the aqueous cleavage of the Si-H bond of SiH(SiH3)2-H (a cluster model of silicon) by HF with H3O⁺ (extra explicit H2O: 3, etchant: 1 mol/L, preassociated, pathway: direct, no adduct) was studied in ωB97M-V/C-PCM//B3LYP-D4 (remark: this method missed its lab check), where its ΔG$_{RC}$ relative to isolated reactants (T = 25 °C) equals 40.3 kJ/mol, its ΔG$_{TS}$ relative to the free reactants at 25 °C (Si–F formed, Si–H broken, 3 H transferred) equals 112.0 kJ/mol and its relative Gibbs energy of the post-reaction complex (25 °C, separated reactants as zero) equals -28.3 kJ/mol.
Within B2GP-PLYP-D3(BJ)//ωB97X-D3(BJ), the dissociation of SbS$_{2}$ into SbS and S in the gas phase (remark: not checked against measurements) is found to have a bond dissociation energy at 0 K of 2.42 eV.